Computed values

- TlI, two-dimensional crystal, ε_biax = +2% in plane: r2SCAN (remark: without LO-TO splitting) highest-frequency Γ mode without LO–TO splitting 92 cm⁻¹